Computed values

Calculations on Hf2TiAg intermetallic [P4/mmm, No. 123] with DFT-LDA yield a formation energy of -0.09 eV/atom.
Calculations on Cr3Si-type RhNb3 with SCAN+rVV10 yield a formation energy of -0.37 eV/atom.
Calculations on BaMgGa3 intermetallic [I-4m2, No. 119] with PET-MAD-S 1.6 (machine-learned potential) yield a formation energy of -0.47 eV/atom.
Calculations on Ca2RuPtO6 (calcium ruthenium platinum oxide) [C2/m, No. 12] with HSE (remark: doubtful: it includes the strain energy of another functional's geometry) yield a formation energy of -1.80 eV/atom.
Calculations on WZrSi2 (tungsten zirconium silicide) [Imm2, No. 44] with HSE yield a formation energy of -0.22 eV/atom.
With GGA-PBEsol, we obtain for Li2TiF6 (lithium hexafluorotitanate) [P-31m, No. 162] a formation energy of -3.27 eV/atom.
With GGA-PBEsol, we obtain for HfRbCsCl2I4 [Cm, No. 8] a formation energy of -1.62 eV/atom.
Calculations on Zr4AgCu intermetallic [Cmmm, No. 65] with r2SCAN+rVV10 yield a formation energy of -0.10 eV/atom.
As measured, ZnTe (zincblende (B3), F-43m) has a formation enthalpy of -120 kJ/mol (298 K). With PBEsol+D3, we obtain for ZnTe (zinc telluride) [P63mc, No. 186] a formation energy of -0.18 eV/atom.
With HSE, we obtain for KRb2CuO2 [I4/mmm] (remark: doubtful: it includes the strain energy of another functional's geometry) a formation energy of -0.96 eV/atom.
With GGA-PBEsol, we obtain for VPt [Pm-3m] a formation energy of -0.20 eV/atom.
With PET-OMat-S (machine-learned potential), we obtain for Ta2Ru2IrCo3 intermetallic [C2/m, No. 12] a formation energy of -0.26 eV/atom.